With r²SCAN, we obtain for monoclinic Mg3ZnGa4 in C2/m a mean Bader basin volume (Mg) of 7.0 Å³, a mean Bader basin volume (Zn) of 22.2 Å³ and a mean Bader basin volume (Ga) of 26.6 Å³.